First-principles data

Task: estimate the EAM (force field) result for body-centered cubic Nb (+1.5% biaxial strain in (001), no Poisson relaxation).
Answer: strain energy 8.504 meV/atom and half-trace of the in-plane stress tensor (compression negative) 4.783 GPa

Q: What does PET-OMat-S (machine-learned potential) give for CdAs2 (I4_122) ((001) plane strained biaxially by -2.4%)?
A: The strain energy is 4.263 meV/atom and the half-trace of the in-plane stress tensor (compression negative) is -1.129 GPa.

Q: What does r2SCAN+rVV10 give for B2NP (Amm2) (-4.5% strain applied along the [100] axis)?
A: The strain energy is 34.14 meV/atom and the uniaxial stress σ (positive in tension) is -22.89 GPa.

Q: What does r2SCAN give for O3-NaCoO2 ((0001) plane strained biaxially by -0.5%)?
A: The strain energy is 0.625 meV/atom and the half-trace of the in-plane stress tensor (compression negative) is -2.054 GPa.

Q: What does PBE give for InAlP2 (P-4m2) (-3.6% strain applied along the [100] axis)?
A: The strain energy is 10.32 meV/atom and the uniaxial stress σ (positive in tension) is -3.955 GPa.

Task: estimate the CHGNet 0.3.0 (machine-learned potential) result for InAlN2 (P3m1) (-3.6% biaxial strain in (10-10), no Poisson relaxation).
Answer: strain energy 41.52 meV/atom and half-trace of the in-plane stress tensor (compression negative) -15.05 GPa

Task: estimate the PBEsol result for AlBP2 (R3m) (+2% strain applied along the [11-20] axis).
Answer: strain energy 3.208 meV/atom and uniaxial stress σ (positive in tension) 3.300 GPa

Q: What does PET-OMat-S (machine-learned potential) give for InBPSb (R3m) ((0001) plane strained biaxially by +3%)?
A: The strain energy is 17.21 meV/atom and the half-trace of the in-plane stress tensor (compression negative) is 3.902 GPa.

Task: estimate the r2SCAN result for rock-salt LaP (+0.75% strain applied along the [001] axis).
Answer: strain energy 0.752 meV/atom and uniaxial stress σ (positive in tension) 1.139 GPa

Task: estimate the Stillinger-Weber (force field) result for zinc-blende CdTe (F-43m) (+1.5% biaxial strain in (001), no Poisson relaxation).
Answer: strain energy 3.036 meV/atom and half-trace of the in-plane stress tensor (compression negative) 0.917 GPa

Q: What does PBEsol give for KO3Br (R3m) (+1.2% biaxial strain in the (0001) plane)?
A: The strain energy is 0.481 meV/atom and the half-trace of the in-plane stress tensor (compression negative) is 0.536 GPa.

Q: What does r2SCAN+D3(BJ) give for villiaumite (NaF) (+2% strain applied along the [111] axis)?
A: The strain energy is 1.027 meV/atom and the uniaxial stress σ (positive in tension) is 1.429 GPa.

Q: What does PET-OMAD-S (machine-learned potential) give for Hf2Au (I4/mmm) (+2.4% biaxial strain in (001), no Poisson relaxation)?
A: The strain energy is 17.76 meV/atom and the half-trace of the in-plane stress tensor (compression negative) is 5.722 GPa.

Q: What does PBEsol give for Cs2TiCl6 (Fm-3m) ((001) plane strained biaxially by -0.8%)?
A: The strain energy is 0.383 meV/atom and the half-trace of the in-plane stress tensor (compression negative) is -0.159 GPa.

Q: What does WC give for rock-salt PbSe (Fm-3m) (+0.75% biaxial strain in the (001) plane)?
A: The strain energy is 1.299 meV/atom and the half-trace of the in-plane stress tensor (compression negative) is 1.069 GPa.

Task: estimate the PBEsol result for calcite CaCO3 (R-3c) (+1.6% biaxial strain in the (0001) plane).
Answer: strain energy 2.451 meV/atom and half-trace of the in-plane stress tensor (compression negative) 2.166 GPa

Q: What does LDA give for CuAu-ordered Ga2PAs (P-4m2) ((001) plane strained biaxially by -2%)?
A: The strain energy is 7.322 meV/atom and the half-trace of the in-plane stress tensor (compression negative) is -2.853 GPa.

Q: What does Tersoff (force field) give for GeSi3 (P-4m2) ((110) plane strained biaxially by +3.6%)?
A: The strain energy is 23.02 meV/atom and the half-trace of the in-plane stress tensor (compression negative) is 4.793 GPa.

Q: What does LDA give for zinc-blende BeSe (-0.75% strain applied along the [111] axis)?
A: The strain energy is 0.560 meV/atom and the uniaxial stress σ (positive in tension) is -1.250 GPa.

Q: What does MACE-MPA-0 (machine-learned potential) give for B2 YZn (Pm-3m) (-1.5% uniaxial strain along [001])?
A: The strain energy is 0.926 meV/atom and the uniaxial stress σ (positive in tension) is -0.847 GPa.

Q: What does PET-MAD-S 1.6 (machine-learned potential) give for SrGaSiH (P3m1) ((0001) plane strained biaxially by -2%)?
A: The strain energy is 7.234 meV/atom and the half-trace of the in-plane stress tensor (compression negative) is -3.215 GPa.

Q: What does PBEsol give for ZnO (F-43m) ((001) plane strained biaxially by +1.5%)?
A: The strain energy is 1.486 meV/atom and the half-trace of the in-plane stress tensor (compression negative) is 1.366 GPa.

Task: estimate the PET-OMat-S (machine-learned potential) result for rock-salt LaS (Fm-3m) (-1.6% biaxial strain in the (001) plane).
Answer: strain energy 8.440 meV/atom and half-trace of the in-plane stress tensor (compression negative) -3.495 GPa

Q: What does PBE+D3(BJ) give for CdCl2 (R-3m) (+2.4% strain along [11-20], no Poisson relaxation)?
A: The strain energy is 1.663 meV/atom and the uniaxial stress σ (positive in tension) is 1.212 GPa.

Q: What does PBEsol give for In2AlN3 (P-3m1) ([0001], [11-20] shear strain component = +3%)?
A: The strain energy is 3.455 meV/atom and the shear stress σs is 3.326 GPa.

Task: estimate the vdW-DF-cx result for 3C-SiC (+4.5% strain along [111], no Poisson relaxation).
Answer: strain energy 33.26 meV/atom and uniaxial stress σ (positive in tension) 21.42 GPa

Task: estimate the SevenNet-l3i5 (machine-learned potential) result for Ba2N (R-3m) ((0001) plane strained biaxially by +1%).
Answer: strain energy 1.316 meV/atom and half-trace of the in-plane stress tensor (compression negative) 0.578 GPa

Q: What does PET-MAD-S 1.6 (machine-learned potential) give for AlBN2 (P-4m2) ((001) plane strained biaxially by +1.5%)?
A: The strain energy is 5.618 meV/atom and the half-trace of the in-plane stress tensor (compression negative) is 7.287 GPa.

Task: estimate the PET-OMat-S (machine-learned potential) result for AlSb (F-43m) (+1.5% biaxial strain in (001), no Poisson relaxation).
Answer: strain energy 4.467 meV/atom and half-trace of the in-plane stress tensor (compression negative) 1.527 GPa

Task: estimate the PW91 result for cubic KTaO3 ((001) plane strained biaxially by -1%).
Answer: strain energy 4.114 meV/atom and half-trace of the in-plane stress tensor (compression negative) -4.981 GPa

Q: What does PET-OMAD-S+D3(BJ) (machine-learned potential) give for zinc-blende GaAs (+1.5% strain applied along the [001] axis)?
A: The strain energy is 1.084 meV/atom and the uniaxial stress σ (positive in tension) is 1.060 GPa.

Task: estimate the GFN1-xTB (tight binding) result for wurtzite InN ((0001) plane strained biaxially by +4.5%).
Answer: strain energy 27.36 meV/atom and half-trace of the in-plane stress tensor (compression negative) 5.334 GPa